When Rh on Si's site in 4H-SiC in P63mc (on the hexagonal site of Si, net spin 0 μB at charge +1 and 1 μB at charge 0) is calculated with r2SCAN + one-dimensional multiphonon theory with HSE06 coupling (remark: other routes probably dominate; such values missed their lab check badly, and real capture can be far faster), the direct multiphonon capture cross-section at 300 K (hole capture at charge 0) is 2.4e-22 cm².

We ran HSE06 + one-dimensional multiphonon theory on Sn incorporated on the Hf sublattice (Sn_Hf) in m-hafnium oxide (M_tot = 1 μ_B at q = +1, M_tot = 0 μ_B at q = 0) (remark: the host also self-traps holes; from an extrapolated curve; near or past the s-wave limit, so it only shows fast capture; such values missed their lab check badly, and real capture can be far faster) and found that its direct multiphonon capture cross-section at 300 K (hole capture at charge 0) is 4.1e-16 cm², its direct multiphonon capture cross-section at 150 K (hole capture at charge 0) is 2.6e-17 cm², its direct multiphonon capture cross-section at 450 K (hole capture at charge 0) is 1.4e-15 cm², its direct multiphonon capture coefficient at 300 K (hole capture at charge 0) is 2.7e-09 cm³/s and its activation energy of the capture cross-section near 300 K (hole capture at charge 0) is 0.09 eV.

When the N interstitial (N_i) in c-silicon (net spin moment: 1 μB for charge 0, 0 μB for charge -1, metastable defect configuration for charge -1) is calculated with HISS + one-dimensional multiphonon theory with HSE06 coupling (remark: such values missed their lab check badly, and real capture can be far faster), the direct multiphonon capture cross-section at 300 K (electron capture at charge 0) is 1.1e-14 cm².